Computed values

Ru2Si [Pnma, #62] (J ⟂ [100] within the (010) surface plane, single crystal, Fuchs-Sondheimer-type diffuse surfaces with p = 0) was studied in r²SCAN + a Boltzmann size-effect model (remark: not checked against measurements; its bulk resistivity comes from a calculation that missed its lab check), where its electrical resistivity as a 5 nm thin film at 295 K equals 68.8 μΩ·cm, its electrical resistivity as a 10 nm thin film at 295 K equals 57.1 μΩ·cm and its electrical resistivity as a 20 nm thin film at 295 K equals 51.4 μΩ·cm. Within DFT-PBEsol, a (110) MgO/CaO superlattice in the rock-salt structure (2 and 2 cation planes in turn, stress-free, space group Pmmn, pseudocubic axes a ≤ b) (remark: the same calculation in r2SCAN+rVV10 missed its lab check) is found to have a frequency of the a-polarised soft phonon of 260 cm⁻¹, a soft TO mode frequency for E ∥ b of 260 cm⁻¹, a frequency of the soft mode polarized along c of 125 cm⁻¹, an a-axis soft-mode contribution normalized to the a-axis ionic dielectric constant of 0.34, a fraction of the b-axis ionic permittivity due to the soft mode of 0.34 and a soft-mode fraction of the ionic dielectric tensor component ε_ion,cc of 0.92. Within r²SCAN+rVV10//rev-vdW-DF2, the reaction cyclo[CH(SiH3)CHCHCHCH]* → (Cp)* + SiH3* on Ni/Si-terminated NiSi(111) (remark: not checked against measurements) is found to have a surface reaction energy ΔE, each adsorbate in its own cell of -0.89 eV. The reaction [CH3S]* + Ru(EtCp)2 → EtCp* + [CH3S]Ru(EtCp) (Ru(EtCp)2 = bis(ethylcyclopentadienyl)ruthenium) at a full inhibitor layer of methanethiol (bound by MeSH → CH3S* + ½ H2; 6.3 per nm²), less one molecule per cell, on Ru (0001), bare (1.57 nm² of surface per supercell) was studied in r²SCAN+rVV10 (remark: not checked against measurements), where its reaction energy between isolated reactants and isolated products equals 3.89 eV. Within LAK ΔSCF on r²SCAN geometries, an O atom (neighbours In at 2.16 Å (which has 5 O), In at 2.16 Å (6 O), In at 2.19 Å (5 O), In at 2.29 Å (5 O)) in amorphous In-Ga-Zn oxide (In:Ga:Zn = 10:1:1) (defect-free, quenched sample 3) (remark: not checked against measurements; a learned potential made the glass) is found to have an O 1s core-level binding energy shift relative to the O average in the defect-free film of -0.04 eV. The band of the O-H stretch of OH bonded to Si (one mode per cell) at the reacting site after the step O-H* + Mo(NtBu)2(NMe2)2 → O-Mo(NtBu)2(NMe2)* + HNMe2 on α-cristobalite SiO2(101) surface with 4.9 single silanol groups per nm² (computational cell 1.6 nm² in area) was studied in rev-vdW-DF2 (remark: not checked against measurements; the product may have lower forms), where its infrared intensity per cell for polarization perpendicular to the surface equals 2.8 km/mol. Zn migration by the interstitial mechanism in 4H-SiC [P63mc] (path: the lowest for long-range travel within one plane, charge 0) was studied in DFT-r2SCAN (remark: a rival form or path lies close; a doubtful electronic state; not checked against measurements), where its activation energy for migration under hydrostatic strain, volume change +1.5% equals 0.866 eV, its activation energy for migration under -2% biaxial strain in the (001) plane equals 0.709 eV, its activation energy for migration under +2% biaxial strain in the (001) plane equals 0.921 eV and its minimum hopping barrier among orientations at ε = -1% under uniaxial stress σ ∥ [100] equals 0.822 eV. Within r²SCAN on r²SCAN+rVV10 geometries, one He atom in a-SiN:H with 20 at.% H (Si44N62H26 model) (bottleneck in one glass cell, ring composition 8 Si + 8 N, center-to-nearest-atom distance 1.79 Å in the unperturbed host, shortest contact r(He···H) = 1.99 Å) (remark: not checked against measurements; the glass is a bond-switching model) is found to have a bottleneck energy of the easiest permeation path through the glass, relative to the permeant in vacuum of 0.74 eV and a percolation barrier for diffusion through the glass, measured from the deepest site of 0.63 eV.